| crystal | space group | theory | density of states N(E) averaged over approximately E_F ± 0.4 eV [states/eV per atom] |
|---|---|---|---|
| monoclinic Sr2NiGe2 | C2/m, no. 12 | r2SCAN meta-GGA | 0.580 |